First-principles data

When the (100) surface plane of HfNbSn (I4/mmm) (8.0 Å thick layer) is calculated with GGA-PBEsol, the surface energy γ is 2.12 J m-2.
We ran r2SCAN+D4 on the (010) surface plane of Rb2CdZn2S4 (C2/m) (3.9 Å thick layer) and found that its surface energy γ is 0.42 J m-2.
We ran r²SCAN on the (110) surface of Y5ScCu4 (P4/mmm) (9.7 Å film) and found that its surface energy γ is 1.12 J m-2.
We ran GGA-PBEsol on the (110) surface of RbAuC2 (P4/mmm) (6.3 Å film) and found that its surface energy γ is 0.13 J m-2.